Calculated properties

Formula & Case & Theory & Remark & Activation energy Ea measured from the adsorbed state [eV] & Transition-state energy relative to the separated reactants [eV] & Transition-state energy relative to the adsorbed products [eV] & Maximum rise in energy from any state to a later one on the full reaction and desorption profile [eV] \\
\hline
α-cristobalite SiO2(101) surface with 4.9 single silanol groups/nm² & reaction O-H* + SiMe(OMe)3 + H2O → O-SiMe(OMe)2* + MeOH + H2O (first ligand exchange), lateral cell size 1.63 nm² & HSE06-D3(BJ)//r2SCAN+rVV10 & r2SCAN+rVV10 missed its lab check on barriers & 1.41 & -0.43 & 1.38 & 1.41 \\